Calculated properties

A substitutional Ti atom (TiC) in cubic diamond (C) (-1 charge state with 1 unpaired e⁻) was studied in r²SCAN (remark: rough, as its electronic state depends on the k-points), where its distance from Ti to C (the 4 nearest C) equals 1.85 Å and its stretching force constant between Ti and C (the 4 nearest C) equals 28.5 eV/Å².